- densified amorphous SiO2, one H2 molecule, at one cell's bottleneck, in a ring of 6 Si and 6 O atoms, centred 1.82 Å from the nearest atom of the undisturbed glass, closest contact H to O 2.25 Å: r²SCAN+rVV10 (remark: not checked against measurements; the glass is a bond-switching model) activation energy for permeation, from the gas phase to the top of the easiest path through the glass 0.69 eV, percolation barrier for diffusion through the glass, measured from the deepest site 0.79 eV, ΔZPE (permeation barrier) 0.16 eV